DFT results

CuPd₂O₄ (space group Fd3̄m) by r2SCAN+U => principal component of the electric field gradient at the copper site 0.00 ×10²¹ V/m², principal component of the electric field gradient at the oxygen site -1.97 ×10²¹ V/m², EFG asymmetry (O) 0.00, magnitude of C_Q(O) 1.22 MHz, highest NQR transition frequency for O 0.366 MHz
K₇CaGd₂B₁₅O₃₀ (space group R32) by DFT (r2SCAN) => principal component of the electric field gradient at the calcium site -3.49 ×10²¹ V/m², EFG asymmetry (Ca) 0.00, magnitude of C_Q(Ca) 3.44 MHz, highest NQR transition frequency for Ca 0.738 MHz, principal component of the electric field gradient at the gadolinium site -4.23 ×10²¹ V/m², EFG asymmetry (Gd) 0.00
SbAsTe3 (space group C2/m) by r2SCAN+rVV10 => principal component of the electric field gradient at the antimony site 3.61 ×10²¹ V/m², EFG asymmetry (Sb) 0.10, magnitude of C_Q(Sb) 47.5 MHz, highest NQR transition frequency for Sb 14.2 MHz, principal component of the electric field gradient at the arsenic site -10.8 ×10²¹ V/m², EFG asymmetry (As) 0.01
NbW6Mo (space group Cmmm) by DFT (r2SCAN) => principal component of the electric field gradient at the niobium site 0.99 ×10²¹ V/m², EFG asymmetry (Nb) 0.27, magnitude of C_Q(Nb) 7.69 MHz, highest NQR transition frequency for Nb 1.27 MHz, principal component of the electric field gradient at the molybdenum site -2.31 ×10²¹ V/m², EFG asymmetry (Mo) 0.07
Ag₆InAl (space group P4/mmm) by DFT (r2SCAN) => principal component of the electric field gradient at the indium site 1.40 ×10²¹ V/m², EFG asymmetry (In) 0.00, magnitude of C_Q(In) 26.2 MHz, highest NQR transition frequency for In 4.37 MHz, principal component of the electric field gradient at the aluminum site 0.08 ×10²¹ V/m², EFG asymmetry (Al) 0.00
Rb4PbCu3F12 (space group Im-3m) by r2SCAN+U => principal component of the electric field gradient at the rubidium site 5.48 ×10²¹ V/m², EFG asymmetry (Rb) 0.00, magnitude of C_Q(Rb) 17.7 MHz, highest NQR transition frequency for Rb 8.85 MHz, principal component of the electric field gradient at the lead site 0.00 ×10²¹ V/m², principal component of the electric field gradient at the copper site 28.8 ×10²¹ V/m²
Ba₂MgZn₃Ge₄ (space group P4̄m2) by DFT (r2SCAN) => principal component of the electric field gradient at the barium site 4.53 ×10²¹ V/m², EFG asymmetry (Ba) 0.23, magnitude of C_Q(Ba) 25.9 MHz, highest NQR transition frequency for Ba 13.1 MHz, principal component of the electric field gradient at the magnesium site -0.66 ×10²¹ V/m², EFG asymmetry (Mg) 0.00
Sr₃Au₄Zn₂In₂ (space group P3̄m1) by DFT (r2SCAN) => principal component of the electric field gradient at the zinc site 7.76 ×10²¹ V/m², EFG asymmetry (Zn) 0.00, magnitude of C_Q(Zn) 22.9 MHz, highest NQR transition frequency for Zn 6.87 MHz, principal component of the electric field gradient at the indium site 0.74 ×10²¹ V/m², EFG asymmetry (In) 0.00
Na₂(SH)(SeH) (space group Pmc2₁) by DFT (r2SCAN) => principal component of the electric field gradient at the sulfur site 18.7 ×10²¹ V/m², EFG asymmetry (S) 0.01, magnitude of C_Q(S) 31.3 MHz, highest NQR transition frequency for S 15.7 MHz
V₄Rh₂Pt₃ (space group C2/m) by DFT (r2SCAN) => principal component of the electric field gradient at the rhodium site -2.98 ×10²¹ V/m², EFG asymmetry (Rh) 0.56
Y₈RhAg₂ (space group C2/m) by DFT (r2SCAN) => principal component of the electric field gradient at the rhodium site -6.67 ×10²¹ V/m², EFG asymmetry (Rh) 0.40, principal component of the electric field gradient at the silver site -8.99 ×10²¹ V/m², EFG asymmetry (Ag) 0.53
Y₄Ni₄In (space group C2/m) by DFT (r2SCAN) => principal component of the electric field gradient at the indium site 6.41 ×10²¹ V/m², EFG asymmetry (In) 0.26, magnitude of C_Q(In) 120 MHz, highest NQR transition frequency for In 19.8 MHz